Simulation summary

r2SCAN+rVV10 gives CoCp2 adsorbed on bare monoclinic HfO2(001) (molecular adsorption, coverage 0.95 nm⁻²) (remark: partly dissociated, with a bond stretched by over 18%; the surface is metastable, as it has a lower form; a bond of the surface opens) a shortest bond from adsorbate C to surface Hf of 2.51 Å, a shortest bond from adsorbate H to surface Hf of 2.26 Å, a shortest bond from adsorbate Co to surface O of 1.90 Å, a largest change in Co-C bond length on adsorption of 1.439 Å, a largest change in C-C bond length on adsorption of -0.057 Å and a largest change in C-H bond length on adsorption of 0.023 Å.
rev-vdW-DF2 gives Hf(CH3)2Cp2 adsorbed on Si-terminated HfSi(210) (axes b < c < a) a shortest bond from adsorbate C to surface Hf of 2.76 Å, a longest Hf-C bond length within the adsorbate of 2.53 Å and a longest C-C bond length within the adsorbate of 1.43 Å.